DFT results

## ε-FeSi [P213], -4.5% biaxial strain in the (110) plane, other dimensions held
HSE06 results
average nearest-neighbor distance ⟨d$_{NN}$⟩: 2.180 Å
d$_{min}$(Fe–first shell): 2.159 Å
distance from iron to the furthest atom in its first coordination sphere: 2.660 Å

## V$_2$Ti$_3$ [R$\bar{3}$m, No. 166]
MACE-MPA-0 (machine-learned potential) results
average volume per atom: 15.3 Å3/atom

## RuV$_2$ [I4/mmm, No. 139]
LDA results
DOS near E$_F$ (about ±0.2 eV): 0.733 states/eV per atom
mean magnitude of the group velocity on the Fermi surface: 4.382 10⁵ m/s
Voigt–Reuss–Hill shear modulus: 118.3 GPa
modulus of elasticity (Hill average): 310.4 GPa
C$_{11}$: 465.2 GPa
C$_{12}$: 193.6 GPa

## Hf2Sn3S4Se6 [P3m1], +0.75% biaxial strain in the (0001) plane
r²SCAN+D3(BJ) results
reciprocal of the direction-averaged inverse hole effective mass: 0.305 m₀
strain energy: 1.227 meV/atom
mean in-plane stress (negative in compression): 1.109 GPa

## CaLaAg2Pb2 [P-3m1], on the lattice of CaLaCu2Pb2
HSE06 results
theoretical E$_g$: 0.00 eV

## MgAg$_2$Cl$_2$I$_2$ [I4/mmm, No. 139], at p = 1.5 GPa
HSE06 results
remark: doubtful: two programs disagree under PBEsol
c lattice constant: 17.70 Å

## Mn$_2$PbF$_6$ [P$\bar{3}$1m, No. 162], in the unit cell of PbCo$_2$F$_6$
PBEsol results
theoretical E$_g$: 1.92 eV

## β-tridymite SiO2 [P63/mmc], +1.5% shear strain between [11-20] and [0001]
PBEsol results
strain energy: 0.517 meV/atom
shear stress: 0.658 GPa